Computed values

r²SCAN predicts that AlSc2Zr (P4/mmm) (on the lattice of MgSc2Zr) has a resistivity times mean free path, ρλ (in the basal plane) of 14.08 10⁻¹⁶ Ω m² and a resistivity times mean free path, ρλ (along c) of 27.14 10⁻¹⁶ Ω m². GGA-PBEsol gives tetragonal VTiHf2N (P4/mmm) a resistivity times mean free path, ρλ (in the basal plane) of 10.70 10⁻¹⁶ Ω m², a resistivity times mean free path, ρλ (along c) of 10.72 10⁻¹⁶ Ω m², a Poisson's ratio (Hill average) of 0.263, a longitudinal speed of sound in a polycrystal of 5.548 km/s, a transverse speed of sound in a polycrystal of 3.147 km/s and an elastic Debye temperature of 418.0 K. r²SCAN gives rhombohedral CuSrGe2 (R-3m) a resistivity times mean free path, ρλ (in the basal plane) of 17.24 10⁻¹⁶ Ω m² and a resistivity times mean free path, ρλ (along c) of 24.72 10⁻¹⁶ Ω m². GGA-PBEsol gives YC (R-3m) (on the lattice of YB) a resistivity times mean free path, ρλ (in the basal plane) of 8.651 10⁻¹⁶ Ω m² and a resistivity times mean free path, ρλ (along c) of 80.12 10⁻¹⁶ Ω m². GGA-PBEsol predicts that Ti2Au2C (R-3m) has a resistivity times mean free path, ρλ (in the basal plane) of 25.59 10⁻¹⁶ Ω m², a resistivity times mean free path, ρλ (along c) of 21.85 10⁻¹⁶ Ω m², a Poisson's ratio (Hill average) of 0.325, a longitudinal speed of sound in a polycrystal of 4.699 km/s, a transverse speed of sound in a polycrystal of 2.393 km/s and an elastic Debye temperature of 329.1 K. r2SCAN+D3(BJ)-ATM predicts that tetragonal SnAgZr (I4mm) (constrained to the ZrAgAl lattice) has a resistivity times mean free path, ρλ (in the basal plane) of 10.52 10⁻¹⁶ Ω m² and a resistivity times mean free path, ρλ (along c) of 22.54 10⁻¹⁶ Ω m². r²SCAN gives tetragonal GaMoTi2 (P4/mmm) a resistivity times mean free path, ρλ (in the basal plane) of 10.77 10⁻¹⁶ Ω m² and a resistivity times mean free path, ρλ (along c) of 17.09 10⁻¹⁶ Ω m². r²SCAN predicts that MgZr2Au (P4mm) has a resistivity times mean free path, ρλ (in the basal plane) of 19.51 10⁻¹⁶ Ω m² and a resistivity times mean free path, ρλ (along c) of 18.50 10⁻¹⁶ Ω m². GGA-PBEsol predicts that LaNiCuZn (R3m) (on the lattice of YNiCuZn) has a resistivity times mean free path, ρλ (in the basal plane) of 8.535 10⁻¹⁶ Ω m² and a resistivity times mean free path, ρλ (along c) of 20.07 10⁻¹⁶ Ω m². GGA-PBEsol gives tetragonal GaSc2Mg (P4/mmm) a resistivity times mean free path, ρλ (in the basal plane) of 16.48 10⁻¹⁶ Ω m², a resistivity times mean free path, ρλ (along c) of 10.88 10⁻¹⁶ Ω m², a Poisson's ratio (Hill average) of 0.283, a longitudinal speed of sound in a polycrystal of 5.419 km/s, a transverse speed of sound in a polycrystal of 2.981 km/s and an elastic Debye temperature of 365.4 K. GGA-PBEsol gives tetragonal RhRuSrSi2 (I-4m2) a resistivity times mean free path, ρλ (in the basal plane) of 20.02 10⁻¹⁶ Ω m², a resistivity times mean free path, ρλ (along c) of 11.63 10⁻¹⁶ Ω m², a Poisson's ratio (Hill average) of 0.208, a longitudinal speed of sound in a polycrystal of 5.507 km/s, a transverse speed of sound in a polycrystal of 3.343 km/s and an elastic Debye temperature of 423.0 K. r²SCAN predicts that hexagonal molybdenum monoarsenide (P-6m2) has a resistivity times mean free path, ρλ (in the basal plane) of 14.31 10⁻¹⁶ Ω m² and a resistivity times mean free path, ρλ (along c) of 10.63 10⁻¹⁶ Ω m².